Simulation summary

r2SCAN predicts that the Hg₄Ag₂Hf₆N₃ (101) surface (#12) has a surface formation energy of 1.32 J/m2.

r2SCAN+rVV10 gives the GaBa₃N₃ (100) surface (#14) a surface formation energy of 0.47 J/m2.

r2SCAN+rVV10 gives the yttrium monosilicide (110) surface (#141) a surface formation energy of 1.27 J/m2.

r2SCAN+rVV10 gives the BeCu₂SiO₄ (110) surface (#121) (remark: may be polar) a surface formation energy of 1.65 J/m2.

r2SCAN gives the SnAcGe (015) surface (#74) a surface formation energy of 0.59 J/m2.

r2SCAN gives the (101) surface of ErOF (Pnma) a surface formation energy of 1.03 J/m2.

r2SCAN gives the FeMnVSi (331) surface (#216) (non-spin-polarized) a surface formation energy of 3.51 J/m2.

PBEsol gives the (111) surface of V6NiGe (Pm-3) a surface formation energy of 2.72 J/m2.

r2SCAN+rVV10 gives the (103) surface of Re2Ga3 (I4/mmm) (remark: perhaps lowered by a distortion) a surface formation energy of 1.60 J/m2.

r2SCAN gives the VLi₆O₅Cl (110) surface (#216) a surface formation energy of 0.61 J/m2.

r2SCAN predicts that the SnSr₃Te₄ (100) surface (#65) has a surface formation energy of 0.30 J/m2.

r2SCAN predicts that the Pb₃NiLa (110) surface (#65) (non-spin-polarized) has a surface formation energy of 0.61 J/m2.

r2SCAN+U gives the (112) surface of Ni5Al2O8 (Immm) (remark: may be polar) a surface formation energy of 1.90 J/m2.

r2SCAN predicts that the InNi₂Nd₂ (112) surface (#71) (non-spin-polarized) has a surface formation energy of 1.02 J/m2.

r2SCAN predicts that the Al₄HgO₇ (311̄) surface (#15) (remark: perhaps lowered by a distortion) has a surface formation energy of 1.25 J/m2.

r2SCAN+rVV10 predicts that the AlGa₅Sb₅As (112̄1) surface (#156) (remark: may be polar) has a surface formation energy of 0.81 J/m2.